We ran ωB97X-D3(BJ) on gaseous TiH(NHMe)3⁻ (doublet, anion of: hydridotris(methylamido)titanium) and found that its max. bond angle N-Ti-N is 114 °.